Computed values

## GaAlNAs (Pmm2)
LDA results
volume: 15.8 Å³ per atom

## CsCrTeO6 (P312), external pressure of 5 GPa
HSE06 results
volume: 15.4 Å³ per atom

## YAu4Mg2 (I4/mmm)
r²SCAN results
volume: 19.2 Å³ per atom

## HfZrTi2O8 (P422)
PET-OMat-S (machine-learned potential) results
volume: 10.7 Å³ per atom